Formula, System, Theory, Remark, Initial-state chemical shift of the Zn 1s binding energy from its mean in the defect-free film [eV], Initial-state chemical shift of the Zn 1s XPS binding energy from the same atom's defect-free value [eV]
amorphous Ga-Zn-O with Ga:Zn = 1:2, "Zn atom (bonded to 4 O; 2.96 Å from the defect) at interstitial H (charge -1; as H on metal; nearest metals Zn at 1.7 Å, Zn at 1.8 Å, Zn at 2.7 Å, Zn at 3.0 Å and Zn at 3.3 Å)", r2SCAN meta-GGA, "not checked against measurements; a learned potential made the glass; usually not the lowest form at this charge; includes a lasting rearrangement of the glass; without the cell's charged background, about 0.2 eV higher per unit of positive charge; with the core hole its sign may differ", -0.29, 0.25
amorphous In-Zn-O with In:Zn = 2:1, "Zn atom (bonded to 4 O; 3.92 Å from the defect) at an O vacancy holding one H (charge -1; as H on metal; the missing O was bonded to 2 In and 1 Zn; nearest metals In at 1.4 Å, In at 2.0 Å, Zn at 3.1 Å, Zn at 3.2 Å and In at 3.7 Å)", r2SCAN meta-GGA, "not checked against measurements; a learned potential made the glass; metals trap two of the electrons, and in HSE06 such forms are almost never as stable as charge +1; includes a lasting rearrangement of the glass; without the cell's charged background, about 0.2 eV higher per unit of positive charge; with the core hole its sign may differ", -0.08, -0.06